DFT results

crystal  space group  system  theory  DOS within ~0.4 eV of E_F [states/eV per atom]
ordered Sn0.375Ge0.625  Fmm2  -  r2SCAN+SOC  0.061
CuAg7  I4/mmm  neutral O_i, 32-atom cell  HISS  0.218